Calculated properties

With LAK on r2SCAN geometries, we obtain for a Zn atom (neighbours O at 1.86, 1.92, 2.06 and 2.08 Å; nearest metal Ga at 2.83 Å; 4.13 Å from the defect) at interstitial H (charge 0; as H on metal; nearest metals In at 2.0 Å, Ga at 2.1 Å, Ga at 2.7 Å, Ga at 2.7 Å and In at 2.8 Å) in amorphous InGaZnO4 (cooled at 3 K/ps) (remark: a learned potential made the glass; the structure isn't a minimum in HSE06; the isotropic part lacks core polarization; this form is never the stable one in HSE06) an A_iso(⁶⁷Zn) of -2.0 MHz, a smallest-magnitude principal component of the zinc-67 hyperfine interaction of 0.0 MHz, an intermediate-magnitude principal value of the ⁶⁷Zn hyperfine tensor of -2.2 MHz and a ⁶⁷Zn hyperfine principal value (largest in magnitude) of -3.8 MHz.